{"formula": "Si-Si bond of the SiGe cluster model SiF3-Si(SiH3)2GeH3 undergoing oxidation by HO2⁻ in aqueous solution", "case": "alternative path (not the lowest found) via multi-step oxidation, 3 extra explicit waters, 1 M etchant", "xc": "PBE0-D3(BJ)/SMD//B3LYP-D4", "remark": "this method missed its lab check; rough, as a constrained structure stands in for a saddle", "overall free-energy barrier ΔG‡ (25 °C, largest climb from the reactants or any earlier minimum) [kJ mol⁻¹]": 72.2}
{"formula": "aqueous-phase scission of the zirconium–oxygen bond in Zr(OH)3-OZr(OH)3 (a molecular model for ZrO2) by H3PO4", "case": "1 further explicit water, etchant at 1 mol/L, an alternative to the lowest path found, a path on which the metal first binds the new group", "xc": "ωB97M-V/SMD//B3LYP-D4", "remark": "this method missed its lab check; the metal has fewer neighbors than in many solids, so may react far more easily than its film; the metal may hold too few waters; ωB97M-V's barriers on metals are below measured ones; forms with a further bridge, which can be much lower, were left out", "overall free-energy barrier ΔG‡ (25 °C, largest climb from the reactants or any earlier minimum) [kJ mol⁻¹]": 58.6}
{"formula": "the aqueous cleavage of the Si-Ge bond of Si(GeH3)(OH)2-GeH3 (a cluster model of SiGe) by OH⁻", "case": "6 further explicit waters, etchant at 1 mol/L, associative path", "xc": "r2SCAN-D4/SMD//B3LYP-D4", "remark": "this method missed its lab check; ωB97M-V's barriers for Ge and SiGe are far above those from measured etch rates", "overall free-energy barrier ΔG‡ (25 °C, largest climb from the reactants or any earlier minimum) [kJ mol⁻¹]": 59.5, "log10 k (Eyring, per bond, k in s⁻¹, 25 °C, 1 M etchant)": 2.4}
{"formula": "the aqueous cleavage of the Ge-O bond of GeF3-OSi(OH)3 (a cluster model of a silicate of Ge) by OH⁻", "case": "3 further explicit waters, etchant at 1 mol/L, an alternative to the lowest path found, associative path", "xc": "LC-ωPBE-D3(BJ)/SMD//B3LYP-D4", "remark": "this method missed its lab check; rough, as a constrained structure stands in for a saddle", "overall free-energy barrier ΔG‡ (25 °C, largest climb from the reactants or any earlier minimum) [kJ mol⁻¹]": 39.3}
{"formula": "aqueous-phase scission of the silicon–oxygen bond in Si(OH)3-OSi(OH)3 (a molecular model for SiO2) by H3PO4", "case": "1 further explicit water, [etchant] = 1 M, associative path, not the lowest found", "xc": "ωB97M-V/C-PCM//B3LYP-D4", "remark": "this method missed its lab check", "overall free-energy barrier ΔG‡ (25 °C, largest climb from the reactants or any earlier minimum) [kJ mol⁻¹]": 84.1}
{"formula": "the aqueous cleavage of the Si-C bond of Si(OH)2F-CH2SiH3 (a cluster model of SiC or SiCO) by two HF", "case": "3 further explicit waters, etchant at 1 mol/L, its parts already together, associative path", "xc": "r2SCAN-D4/SMD//B3LYP-D4", "remark": "this method missed its lab check; B3LYP-D4 and ωB97M-V disagree, so the saddle may be misplaced", "overall free-energy barrier ΔG‡ (25 °C, largest climb from the reactants or any earlier minimum) [kJ mol⁻¹]": 123.0, "log10(k_Eyring/s⁻¹) per bond at 25 °C with 1 mol/L pre-associated etchant": -8.8}
{"formula": "oxidation of Si(OH)2F-CH2SiH3 at its Si-C bond by HO2⁻ ion in water (cluster model of SiC or SiCO)", "case": "explicit solvation by 3 extra waters, 1 molar etchant, oxidation in more than one elementary step", "xc": "r2SCAN-D4/SMD//B3LYP-D4", "remark": "this method missed its lab check", "overall free-energy barrier ΔG‡ (25 °C, largest climb from the reactants or any earlier minimum) [kJ mol⁻¹]": 69.3, "log10 k (Eyring, per bond, k in s⁻¹, 25 °C, 1 M etchant)": 0.6}
{"formula": "aqueous reaction in which H2SO5 oxidizes the silicon–silicon bond of Si(OH)2-Si on an edge of the hydrogen-capped ten-silicon cage representing the silicon (100) face", "case": "3 additional explicit water molecules, 1 M preassociated etchant, stepwise oxidation", "xc": "PBE0-D3(BJ)/SMD//B3LYP-D4", "remark": "this method missed its lab check", "overall free-energy barrier ΔG‡ (25 °C, largest climb from the reactants or any earlier minimum) [kJ mol⁻¹]": 71.7, "log10(k_Eyring/s⁻¹) per bond at 25 °C with 1 mol/L pre-associated etchant": 0.2}
{"formula": "cleavage of the Si-N bond in Si(NH2)(OH)2-N(SiH3)2 (Si3N4 cluster model) by aqueous F⁻ in the presence of NH4⁺", "case": "3 additional explicit water molecules, 1 M preassociated etchant, alternative associative pathway, not the lowest path found", "xc": "ωB97M-V/SMD//B3LYP-D4", "remark": "this method missed its lab check; ωB97M-V's Si-N barriers are far below those from measured etch rates", "overall free-energy barrier ΔG‡ (25 °C, largest climb from the reactants or any earlier minimum) [kJ mol⁻¹]": 60.8}
{"formula": "oxidation by aqueous H2O2 of the Si–Si bond in silicon modeled as a Si(SiH3)(OH)2–SiH3 cluster", "case": "explicit solvation by 6 extra waters, 1 molar etchant, oxidation in more than one elementary step", "xc": "PBE0-D3(BJ)/SMD//B3LYP-D4", "remark": "this method missed its lab check", "overall free-energy barrier ΔG‡ (25 °C, largest climb from the reactants or any earlier minimum) [kJ mol⁻¹]": 74.3, "log10 k (Eyring, per bond, k in s⁻¹, 25 °C, 1 M etchant)": -0.2}
{"formula": "cleavage of the Si–C bond in Si(OH)3-CH3, a molecular model of low-k organosilicate glass, by aqueous HF", "case": "1 M etchant, no further explicit water, associative path", "xc": "ωB97M-V/C-PCM//B3LYP-D4", "remark": "this method missed its lab check", "overall free-energy barrier ΔG‡ (25 °C, largest climb from the reactants or any earlier minimum) [kJ mol⁻¹]": 163.4, "log10 k (Eyring, per bond, k in s⁻¹, 25 °C, 1 M etchant)": -15.8}
{"formula": "aqueous cleavage of the Ge-Ge bond of Ge(OGeH3)(GeH3)2-GeH3 (a cluster model of germanium under its native oxide) by water", "case": "in neat water with 3 additional explicit waters, associative route", "xc": "PBE0-D3(BJ)/SMD//B3LYP-D4", "remark": "this method missed its lab check; ωB97M-V's barriers for Ge and SiGe are far above those from measured etch rates", "overall free-energy barrier ΔG‡ (25 °C, largest climb from the reactants or any earlier minimum) [kJ mol⁻¹]": 139.0, "log10 of the pseudo-first-order Eyring rate constant per bond in s⁻¹ at 25 °C in pure water": -11.6}
{"formula": "aqueous cleavage of the Si-Si bond of Si(OH)3-Si(OH)3 (a cluster model of silicon) by water", "case": "in neat water with 3 additional explicit waters, associative route", "xc": "PBE0-D3(BJ)/SMD//B3LYP-D4", "remark": "this method missed its lab check", "overall free-energy barrier ΔG‡ (25 °C, largest climb from the reactants or any earlier minimum) [kJ mol⁻¹]": 108.7, "log10 of the pseudo-first-order Eyring rate constant per bond in s⁻¹ at 25 °C in pure water": -6.2}
{"formula": "Si-C cleavage by NH2O⁻(aq) in Si(OH)2F-CH2SiH3 (cluster model for SiC or SiCO)", "case": "1 M etchant, 3 more waters treated explicitly, associative channel, distinct from the lowest-lying path found", "xc": "PBE0-D3(BJ)/SMD//B3LYP-D4", "remark": "this method missed its lab check", "overall free-energy barrier ΔG‡ (25 °C, largest climb from the reactants or any earlier minimum) [kJ mol⁻¹]": 146.3}
{"formula": "Si(OH)2F-CH3 + H2O2 reaction in water (Si–C bond oxidation, low-k OSG cluster model)", "case": "explicit solvation by 3 extra waters, 1 molar etchant, oxidation in more than one elementary step", "xc": "DLPNO-CCSD(T)/CBS//B3LYP-D4 plus ωB97M-V/SMD solvation", "remark": "this method missed its lab check", "overall free-energy barrier ΔG‡ (25 °C, largest climb from the reactants or any earlier minimum) [kJ mol⁻¹]": 158.8, "log10 k (Eyring, per bond, k in s⁻¹, 25 °C, 1 M etchant)": -15.0}
{"formula": "aqueous cleavage of the Si-H bond of SiH-H on an edge of a ten-atom cage cut from silicon and capped with H, as on a (100) face (a cluster model of silicon) by HF2⁻ with NH4⁺", "case": "associative mechanism, 3 additional explicit waters, preformed etchant complex at 1 mol/L", "xc": "LC-ωPBE-D3(BJ)/SMD//B3LYP-D4", "remark": "this method missed its lab check", "overall free-energy barrier ΔG‡ (25 °C, largest climb from the reactants or any earlier minimum) [kJ mol⁻¹]": 88.6, "log10(k_Eyring/s⁻¹) per bond at 25 °C with 1 mol/L pre-associated etchant": -2.7}